Simulation summary

## amorphous In-Ga-Zn oxide (In:Ga:Zn = 1:3:2), O atom (bonded to 1 In, 1 Ga and 2 Zn; 2.62 Å from the defect) at interstitial H (charge +1; as a hydroxyl; nearest metals Ga at 2.4 Å, Zn at 2.6 Å, In at 2.6 Å, Ga at 2.7 Å and Zn at 2.9 Å)
LAK on r2SCAN geometries results
remark: such values missed their lab check; a learned potential made the glass
¹⁷O quadrupolar coupling constant C_Q: -2.55 MHz

## V_O with added H near the a-SiO2/a-InGaZnO4 interface, depth in a-InGaZnO4 = 1.3 Å, relative to interface 1
TASK results
remark: one site in one model; the glass itself may hold the carrier; the passivant doesn't stay bonded at the defect; includes a wider rearrangement of the stack; the same calculation in HSE06 missed its lab check
(+3/+1) charge transition level above the VBM of amorphous InGaZnO4: 2.00 eV

## Zn-Hf co-doped wurtzite Al0.75Sc0.25N with 8.33% Zn and 8.33% Hf on the cation sites, fully relaxed, single Al28Sc12Hf4Zn4N48 SQS
PBEsol results
remark: the same calculation in r2SCAN+rVV10 missed its lab check
ε_∞,⊥: 5.66
high-frequency relative permittivity ε_∞ along c: 6.04

## neutral B atom interacting with a second neutral B atom in vacuum, lowest state found, referenced to the free atoms
scalar-relativistic r2SCAN results
remark: not checked against measurements
interaction energy ΔE_int at 0.25 Å: 443.7 eV
interaction energy ΔE_int at 0.3 Å: 296.9 eV
interaction energy ΔE_int at 0.35 Å: 205.9 eV
interaction energy ΔE_int at 0.4 Å: 147.7 eV
interaction energy ΔE_int at 0.45 Å: 109.4 eV
interaction energy ΔE_int at 0.5 Å: 83.42 eV

## S substituting for Sc at the coincidence interface of Al3Sc(111) with Ta-terminated WC-type TaN(0001), one solute atom per 0.87 nm², matched at 1:4 surface cells, rotated by 0°, TaN strained by -1.6% and -1.6%
r²SCAN results
remark: not checked against measurements; an idealized interface, with no sites tried inside the TaN; the host has moments that may be an artifact; the conductor would break within itself first
surface segregation energy from a substitutional site in bulk Al3Sc to the TaN fracture surface (negative if favorable): -4.03 eV

## trigonal YOF, molybdenum in an interstitial position, best-case growth conditions for incorporation, μ_Mo = 0 eV with the elemental standard state as zero
r2SCAN with HSE06 band edges results
remark: a lower state may be missing; an unsure finite-size correction; not checked against measurements
formation energy in the +5 charge state with the Fermi level at the valence band maximum: -7.34 eV
formation energy in the +4 charge state with the Fermi level at the valence band maximum: -6.45 eV
formation energy in the +3 charge state with the Fermi level at the valence band maximum: -4.57 eV

## NbC (space group Fm-3m), aluminum diffusion via vacancies, occupying the Nb lattice site, associated with a missing Nb atom
r²SCAN results
remark: not checked against measurements
solute–vacancy binding energy (positive = attractive): -0.04 eV

## reaction Ru(acac)2(CO)2* → Ru(acac)(CO)2* + acac* on Ru(0001) precovered with 1.3 acac per nm², 1.59 nm² cell, acac: acetylacetonate
RPBE//rev-vdW-DF2 results
remark: the barrier may be too high, as the path starts above the reactants' lowest state; any barrier to entering the layer is left out; the saddle is mainly another motion than the bond's breaking
transition-state level on the energy profile, with the gas-phase reactant as zero: 1.64 eV

## α-cristobalite SiO2(101) with OSiMe3 and OH coverages of 2.4 and 2.4 nm⁻², O atom (bonded to O and Si of the surface; accepting an H bond from O) of adsorbed atomic O, adsorbed at a surface density of 0.61 × 10¹⁴ per cm²
r2SCAN ΔSCF on r2SCAN+rVV10 geometries results
remark: not checked against measurements; one of several forms of this termination; at best metastable, as a reacted form is lower; a bond of the surface opens; less sure, as electrons probably drifted into a level that the hole pulls down
XPS chemical shift of O 1s vs. O bonded to 2 H in H2O(g): -1.59 eV
final-state relaxation contribution to the O 1s chemical shift from oxygen bonded to 2 hydrogen atoms in the free H2O molecule: -3.22 eV

## Al3Sc (space group Pm-3m), Ru on Al's site at the superlattice intrinsic stacking fault on (111), rigid-body shift (1/3)[-1-12]
PBEsol on r2SCAN geometries results
remark: not checked against measurements; the reference site may not be converged
E_seg at the site nearest the fault plane, negative for binding: -0.305 eV

## ScCoB4 (space group Pbam), r2SCAN-relaxed structure, c < a < b
PBEsol + Boltzmann transport with a constant relaxation time results
remark: the same calculation in r2SCAN missed its lab check on Hall coefficients for a constant mean free path; the mean Hall coefficient's sign depends on the scattering that is assumed
weak-field ordinary Hall coefficient at 295 K with the magnetic field along the a axis: 1.92 ×10⁻¹⁰ m³/C
ordinary R_H at 295 K (H ∥ b, low-field limit, negative if electron-like): 5.53 ×10⁻¹⁰ m³/C
normal Hall coefficient at 295 K in a weak magnetic field parallel to c (negative for n-type conduction): -3.62 ×10⁻¹⁰ m³/C
orientation-averaged normal Hall coefficient at 295 K (low field, negative for n-type conduction): 1.28 ×10⁻¹⁰ m³/C

## a-InGaO (In:Ga = 1:1), O atom (bonded to 3 In and 1 Ga; 2.92 Å from the defect) at an O vacancy holding two H (charge 0; as two H on metals; the missing O was bonded to 1 In and 2 Ga; nearest metals Ga at 1.9 Å, Ga at 2.0 Å, In at 2.2 Å, In at 3.2 Å and Ga at 3.2 Å)
r²SCAN results
remark: such values missed their lab check; a learned potential made the glass
¹⁷O quadrupolar coupling constant C_Q: 2.79 MHz
EFG tensor asymmetry: 0.41

## Si2N2O (space group Cmc21), zinc dopant on a silicon site, charge -1, spin 1/2, about C1 symmetry, nucleus: Zn with 1 O at 1.85 Å and 3 N at 1.91 to 2.03 Å, part of the defect, 2.03 Å from the atom with the most spin
DD-PBE0 on HSE06 geometries results
remark: the isotropic part lacks core polarization
⁶⁷Zn isotropic hyperfine interaction A_iso: -14.8 MHz
⁶⁷Zn dipolar hyperfine coupling T (A∥ = a_iso + 2T): -2.55 MHz

## gas-phase reaction GeH3(tBu) → GeH2 + isobutane
r2SCAN-D4//PBE0-D3(BJ) results
remark: the same calculation in ωB97M-V missed its lab check
ΔH‡_298K for a single step: 220.4 kJ/mol

## reaction CO* → C* + O* on Al-terminated θ-CuAl2(001) precovered with 10.9 O per nm², in-plane cell area 1.46 nm²
harmonic transition-state theory on rev-vdW-DF2 results
remark: this method missed its lab check on clean surfaces' barriers; the surface itself rearranges; the layer rearranges into a higher form than its reference, and a lower one may exist; an adsorbed state may be short-lived; the layer has a lower arrangement that the search missed; the saddle has no imaginary mode on a rigid slab; may include a further rebuilding of the surface; the saddle is mainly another motion than the bond's breaking
base-10 logarithm of the forward reaction rate constant in s⁻¹ at 200 °C: 7.3
base-10 logarithm of the forward reaction rate constant in s⁻¹ at 300 °C: 8.2
base-10 logarithm of the forward reaction rate constant in s⁻¹ at 400 °C: 8.9

## Se-for-Sn substitution in a freestanding 1T-phase SnSe2 monolayer
rev-vdW-DF2 results
remark: one charge is never the lowest in HSE06 (negative U); an unsure charge correction; such values missed their lab check
E(2+/+) - E_VBM: -0.12 eV
E_CBM - E(2+/+): 0.83 eV
charge-state transition energy E(+2/+1) on the absolute vacuum scale: -6.29 eV

## monoclinic HfO2, ruthenium dopant on a hafnium site, charge state -2
r²SCAN results
Bader charge on a single Hf atom at 3.8 Å from the defect centre: 2.64 e
Bader charge on a single Hf atom at 3.9 Å from the defect centre: 2.61 e

## (111) surface of diamond covered with hydrogen except at the reaction site, reaction C2H4(g) → C2H4* (addition to dangling bonds; one C atom bonds to the bare site) at a bare C atom, H bonded to a neighbouring C, A = 0.88 nm² per cell
rev-vdW-DF2//r2SCAN+rVV10 results
remark: not checked against measurements
ΔE_ads before reaction (negative if bound): -0.17 eV
overall reaction energy, from the separated reactants to the product: -0.53 eV

## Pbcn-HfO2 containing 3.12 at.% Ta (cation basis) and 1.56 at.% N (anion basis), fully relaxed, single Hf31TaO63N SQS
r2SCAN+rVV10 results
remark: not checked against measurements
calculated bandgap (counting any defect levels): 4.34 eV

## the reaction SiH2F* → SiH2* + F* on Si-terminated Mo3Si(110)
optB88-vdW//rev-vdW-DF2 results
remark: the same calculation in rev-vdW-DF2 missed its lab check
activation energy (E_a) relative to the adsorbed reactant state: 0.40 eV

## the aqueous cleavage of the Sc-O bond of Sc(OH)F(H2O)-OSc(OH)2(H2O) (a cluster model of Sc2O3) by HF, 3 further explicit waters, etchant at 1 mol/L, a path on which the metal first binds the new group
ωB97M-V/C-PCM//B3LYP-D4 results
remark: this method missed its lab check; the metal has fewer neighbors than in many solids, so may react far more easily than its film; the metal may hold too few waters; ωB97M-V's barriers on metals are below measured ones; forms with a further bridge, which can be much lower, were left out
largest free energy barrier at 25 °C measured from the reactants or any preceding minimum: 40.6 kJ/mol
log10 of the per-bond transition state theory rate in s⁻¹ at 25 °C in 1 M etchant: 5.7

## the reaction CHCHC* → CCHC* + H* on Al-terminated Al3Ti(110)
harmonic transition-state theory on r2SCAN+rVV10//rev-vdW-DF2 results
remark: the same calculation in rev-vdW-DF2 missed its lab check on barriers
base-10 logarithm of the forward reaction rate constant in s⁻¹ at 200 °C: 2.1
base-10 logarithm of the forward reaction rate constant in s⁻¹ at 300 °C: 4.1
base-10 logarithm of the forward reaction rate constant in s⁻¹ at 400 °C: 5.4
log10(k_rev/s⁻¹) at 300 °C, per site at unit coverages: 5.9

## 5-layer stack of MoS2 in AbA BcB CaC AbA CaC stacking, sites labeled bottom to top, uppercase for anions and lowercase for cations
LDA results
remark: not checked against measurements
valence band edge referenced to the upper vacuum level: -5.394 eV
vacuum-aligned CBM (top-side vacuum reference): -4.637 eV

## a Si dangling bond (backed by three Si) near the interface of HfO2/SiO2 on Si(001), 0.6 Å into the Si from interface 4, the lower (001) face of Si against SiO2, total charge 0, reaction: Si• + H2 → Si-H + H
LC-ωPBE results
remark: one path at one site in one model; the released atom ends up bonded, not free; an end point may not be fully relaxed; the path dips below its end; the same calculation in HSE06 missed its lab check
energy of the final state with respect to the neutral dangling bond plus free H2: 0.73 eV

## zincblende SiGe (space group F-43m), hydrogen in an interstitial position, an ordered alloy, charge 0, spin 1/2, about C3v symmetry, nucleus: Ge with 4 Si at 2.41 to 2.75 Å, with the most spin
PBEsol on HSE06 geometries results
remark: this charge is never the stable one; probably depends on the cell's size; sensitive to the k-mesh; the isotropic part lacks core polarization
a_iso(⁷³Ge): -24.6 MHz
anisotropic ⁷³Ge hyperfine coupling constant b (A∥ = a + 2b): -4.34 MHz

## F-modified H-Si(111) (originally one H on each top Si, 0.9 F/nm² in place of H), recoil ejection of F from the surface, F knocked outward at 0° to the surface normal, no atom higher, 1 F-Si bond to the substrate, 1.15 nm² supercell at 0 K
r2SCAN molecular dynamics results
remark: not checked against measurements
estimated kinetic energy remaining in the outward motion of F once free of the surface, given a recoil of 6.639 eV: 0.17 eV
estimated kinetic energy remaining in the outward motion of F once free of the surface, given a recoil of 8.448 eV: 2.22 eV

## clean NiSi(010) surface (indexed in Pnma with b as the shortest axis), Cl atom (in CH3Cl2Si; bonded to Si) of reacted SiMeCl3 (split into CH3Cl2Si (on Ni and Si) and Cl (on Si)), adsorbed at a surface density of 0.89 × 10¹⁴ per cm²
r2SCAN+rVV10 results
remark: the thin slab distorts; the surface is metastable, as it has a lower form; other products may be lower
bonded Cl–Si distance: 2.06 angstrom
vertical distance above the highest heavy atom of the adsorbate-free surface: 3.1 angstrom

## amorphous In-Ga oxide (In:Ga = 1:2), H atom (neighbours Ga at 1.58 Å (which has 3 O); nearest O at 2.69 and 2.75 Å) at an O vacancy holding one H (charge 0; as H on metal; the missing O was bonded to 2 Ga; nearest metals Ga at 1.6 Å, Ga at 1.9 Å, Ga at 2.6 Å, In at 3.2 Å and Ga at 3.5 Å)
r²SCAN results
remark: not checked against measurements; a learned potential made the glass; it may ionize in a larger cell; this form is never the stable one in HSE06
one-third of the trace of the ¹H hyperfine tensor: 169 MHz
weakest principal hyperfine coupling to the hydrogen-1 nucleus: 166 MHz
¹H hyperfine interaction along the principal axis of second-strongest coupling: 168 MHz
¹H hyperfine interaction along the principal axis of strongest coupling: 174 MHz

## wurtzite GaN (space group P63mc), Be migration by the vacancy mechanism, path: the lowest for long-range travel within one plane, on Ga's site, paired with a vacancy of Ga, charge -4
PBEsol results
remark: the pair may not be bound; a rival form or path lies close; not checked against measurements
lowest principal component of the activation elastic dipole tensor, transition state minus the orientation average of the ground state (positive if the crystal expands): 3.5 eV
intermediate principal value of the saddle-point elastic dipole tensor relative to the orientation-averaged ground state (positive = expansive): 7.6 eV
highest principal value of the activation elastic dipole tensor (saddle point minus orientation-averaged ground state, positive for expansion): 10.2 eV

## β-Si3N4 (space group P63/m), Zn on Si's site, charge 0, spin 1, about Cs symmetry, nucleus: Si with 4 N at 1.72 to 1.73 Å, 4.1 Å from the atom with the most spin, mean of 2 alike
DD-PBE0 on HSE06 geometries results
site spin magnetisation (Voronoi-cell integration): -0.002 electrons

## one Rh atom on free-standing pristine monolayer 1H-MoS2, at 6% biaxial tension, where it lands, in a periodic sheet of 81 atoms
HSE06+rVV10 on r2SCAN+rVV10 geometries results
absolute HOMO level on the vacuum scale, atom side: -5.80 eV
energy of the lowest unoccupied state referenced to the atom-side vacuum level: -5.11 eV

## GaSb (space group F-43m), perfect 60° dislocation, Burgers vector 1/2⟨110⟩, line along ⟨110⟩, glide plane (111), core structure: Ga core: glide set, with a 5/7 ring and a single period; Sb core: glide set, with a 5/7 ring and its core atoms paired along the line, dipole array with cores 21 Å apart
r²SCAN results
remark: not checked against measurements
shortest Ga-Sb bond length at the Sb core: 2.59 angstrom
d_max(Ga–Sb) at the Sb core: 2.88 angstrom
shortest Sb-Sb bond length at the Sb core: 2.86 angstrom
largest Sb–Sb bond distance at the Sb core: 3.11 angstrom